Computed values

extra Sn atom in hydrogenated amorphous silicon carbide (SiC:H) with 42% H, charge +2, mean over cells' lowest sites / r2SCAN (remark: this method missed its lab check; the glass is a bond-switching model) / d<sub>min</sub>(Sn–X), X = any neighbouring atom: 2.18 Å